Calculated properties

| Formula | Space group | Case | Theory | Remark | Vacuum work function [eV] | observed |
|---|---|---|---|---|---|---|
| HfNb2TiC4 | C2/m | (010) surface, 7.9 Å film | DFT-r2SCAN | - | 3.68 | - |
| Pd-Ni compound PdNi | - | (110)-oriented slab, t_film ≈ 9 Å, surface ∥ parent {100}_cubic | DFT-r2SCAN | - | 4.88 | - |
| Ti2CN | Pmmn | (100) surface, 9.0 Å film | DFT-PBEsol | - | 3.71 | - |
| zirconium titanium nitride ZrTi2N3 | Immm, #71 | (010) surface plane, 8.8 Å thick film | DFT (LDA) | - | 3.08 | - |
| BaFeCoAs2 | I-4m2 | (100) surface, 5.9 Å film | DFT-PBE | doubtful | 3.60 | - |
| hafnium niobium sulfide HfNb3S8 | P-3m1, #164 | 2D form, 1-layer | PBE+D3(BJ) | - | 5.41 | - |
| B20 CoSi(001) slab | - | 11.0 Å thick film | DFT-PBE | - | 4.50 | CoSi (P213): work function = 4.87 eV (polycrystal) |
| titanium silicide TiSi | Cmmm, #65 | (010) surface plane, 16.4 Å thick film | DFT-r2SCAN | - | 3.55 | - |
| LiC6 | P6/mmm | (10-10) surface, 11.2 Å film | PBE+D3(BJ) | - | 5.59 | - |
| Pt2Mo-type Ni2V(110) slab | Immm, #71 | 4.1 Å thick film | DFT-PBEsol | - | 4.83 | - |
| TiHfCSi(010) slab | Pmc21, #26 | 14.4 Å thick film | DFT-PBE | - | 3.99 | - |
| vanadium sulfide VS2 | P-3m1, #164 | 2D form, 1-layer | PBE+D3(BJ) | - | 5.42 | - |
| Nb2SC(010) slab | Imm2, #44 | 4.8 Å thick film | BLYP | - | 3.79 | - |
| lithium tantalum sulfide LiTa2S4 | - | neutral S monovacancy (6-fold site) in a sheet, supercell of 28 atoms | DFT-PBEsol | doubtful | 5.47 | - |
| barium copper oxide Ba2CuO3 | - | (001)-oriented slab, ~13 Å thick, indexed on the ordered crystal's axes, outermost Ba replaced by Sr | DFT-PBEsol | - | 2.33 | - |
| VSSe | - | 2D form | DFT-PBE | doubtful | 5.45 | - |